With DFT-PBE, we obtain for TaNbO5 (P21/m) (+3% biaxial strain in the (001) plane) a longest Nb–neighbour distance in the first coordination sphere of 2.252 Å and an out-of-plane strain ε$_⊥$ for the (001) orientation of -1.809 %.
With DFT-PBE, we obtain for TiNbVN$_3$ (Imm2) (uniaxial strain ∥ [100]: -1.5%) a longest Nb–neighbour distance in the first coordination sphere of 2.210 Å and a mean ε$_{trans}$ of 0.401 %.
Calculations on NbW$_2$MoS$_5$Te$_3$ (Pm) ((001) plane strained biaxially by -2%) with r2SCAN+D3(BJ) yield a longest Nb–neighbour distance in the first coordination sphere of 2.401 Å and an out-of-plane strain ε$_⊥$ for the (001) orientation of 1.199 %.
Calculations on TaNbAs$_2$P$_2$ (Cm) (uniaxial strain ∥ [001]: +3%) with DFT-PBEsol yield a longest Nb–neighbour distance in the first coordination sphere of 3.276 Å and a mean ε$_{trans}$ of -0.771 %.